First-principles data

Zr4GaSi [P4/mcc], (101) surface, 4.1 Å film; r2SCAN+SOC; workfunction: 3.60 eV
SrAu2ZnSn [I-4m2], (100) surface, 6.6 Å film; HSE06; workfunction: 3.82 eV
Sc2In2S [R-3m], (11-20) surface, 8.7 Å film; EV93; workfunction: 2.73 eV
Al$_2$IrTi, (100)-oriented slab, about 8 Å thick, with Pt for the outermost Al; LDA; workfunction: 5.00 eV
Mo$_2$WNb (010) [Immm], 9.0 Å film; PBEsol; workfunction: 4.65 eV
SnNbTa (100) [I4mm], 8.8 Å film; PBEsol; workfunction: 4.00 eV
Co$_2$B (dicobalt boride) [I4/mcm], (100) facet, 4.9 Å film; PBEsol; workfunction: 4.31 eV
PtIrCaSi$_2$ (100) [P4/nmm], 8.2 Å film; MVS; workfunction: 4.08 eV
In$_2$Ni$_2$Ca (100) [I4/mmm], 4.3 Å film; v2-sregTM; workfunction: 3.59 eV
Y3RuAl3Sn2 [P-62m], (10-10) surface, 12.4 Å film; vdW-DF2; workfunction: 3.07 eV
TiNb2 [I4/mmm], (001) surface, 9.6 Å film; r2SCAN+SOC; workfunction: 3.70 eV
CoNi [R-3m], (10-11) surface, 8.5 Å film; N12; workfunction: 4.43 eV
Sr4RhAg2 [C2/m], (110) surface, 4.4 Å film; r2SCAN+rVV10; workfunction: 2.40 eV
Ti$_4$HfC$_2$N$_3$ (001) [C2/m], 19.3 Å film; PBEsol; workfunction: 3.83 eV
MgPd5Al4 [P4/mmm], (110) surface, 4.3 Å film; r2SCAN+D3(BJ); workfunction: 4.57 eV
Ni5AsTe2 [I4/mmm], sheet, 2 layers; optB88-vdW; workfunction: 4.25 eV
PtSbAs (010) [P2$_1$/c], 9.4 Å film; r2SCAN; workfunction: 4.94 eV
YPt4Ge, (001) film, about 14 Å thick (on the ordered crystal's own axes), with La for the outermost Y; HISS; workfunction: 3.25 eV
CrFrSe$_2$ (11$\bar{2}$0) [R$\bar{3}$m], 5.8 Å film; r2SCAN; workfunction: 3.22 eV
Ru$_3$Nb$_2$Y (110) [P4/mmm], 8.9 Å film; MS1; workfunction: 3.95 eV
Mn$_3$P, (001)-oriented slab, about 9 Å thick; r2SCAN (remark: not the ground state; doubtful); workfunction: 4.06 eV
GeSiCSn (010) [Pmm2], 9.4 Å film; PBEsol; workfunction: 4.50 eV
IrSn2 [Fm-3m], (311) surface, 7.7 Å film; r2SCAN; workfunction: 4.64 eV
Hf$_3$Ge$_2$ (101) [P4/mbm], 4.9 Å film; PBEsol; workfunction: 4.19 eV
Pd2Zn5, (100) film, about 13 Å thick, with Hg for the outermost Zn; LDA; workfunction: 3.82 eV
Al$_4$AgNi$_3$ (110) [P4/mmm], 6.1 Å film; PBEsol; workfunction: 4.77 eV
Sn$_4$Ir$_4$In$_2$Ca (001) [I$\bar{4}$2m], 9.6 Å film; HSE06; workfunction: 4.69 eV
Mg4In3 [P63/m], (0001) surface, 13.2 Å film; LDA; workfunction: 3.61 eV
Y3C, (11-20) film, about 7 Å thick, with Lu for the outermost Y; HISS+SOC; workfunction: 2.86 eV
AlHf$_2$Si$_2$ (100) [Immm], 9.6 Å film; r2SCAN+rVV10+SOC; workfunction: 4.48 eV
ScCaSe$_2$ (11$\bar{2}$0) [R$\bar{3}$m], 7.9 Å film; PBEsol; workfunction: 2.88 eV
Sn$_3$InSe$_4$ (110) [P4/mmm], 14.8 Å film; BEEF-vdW; workfunction: 4.32 eV